the vapor-phase conversion of IrF6 and SiH3 into IrF5 and SiH3F by an abstraction mechanism was studied in ωB97X-D3(BJ) (remark: a ground state's spin is unsure), where its Hirshfeld atomic charge of iridium in product 1 equals 0.84 e.
Within ωB97X-D3(BJ), the gas-phase abstraction Ir(EtCp)(cod) + H → Ir(cyclo[CH2CH2CHCHCH2CHCHCH])(EtCp) + H2 (cod: 1,5-cyclooctadiene) is found to have a Hirshfeld atomic charge of iridium in product 1 of 0.19 e, a length of the new H-H bond in the second product of 0.76 Å and a Mayer BO (new H-H bond, product 2) of 1.00.
the vapor-phase conversion of IrF6 and CH3 into IrF5 and CH3F by an abstraction mechanism was studied in ωB97X-D3(BJ) (remark: a ground state's spin is unsure), where its Hirshfeld atomic charge of iridium in product 1 equals 0.84 e.